| Compound | Symmetry | Theory | Result |
|---|---|---|---|
| tetragonal Yb₂Cu₂In | P4/mbm | DFT-r2SCAN | number of 5d electrons per ytterbium atom in filled states 2.0; barycentre of the filled part of the Yb 5d band referenced to the Fermi energy -2.72 eV; number of 4f electrons per ytterbium atom in filled states 13.7; barycentre of the filled part of the Yb 4f band referenced to the Fermi energy -0.34 eV; number of 3d electrons per copper atom in filled states 9.7; barycentre of the filled part of the Cu 3d band referenced to the Fermi energy -3.24 eV |
| orthorhombic CaY₅Zn₆ | Cmmm | DFT-r2SCAN | Vzz(Ca) 0.29 ×10²¹ V/m²; Ca quadrupolar asymmetry parameter ηQ 0.56; magnitude of CQ(Ca) 0.284 MHz; highest pure quadrupole resonance frequency of calcium 0.059 MHz |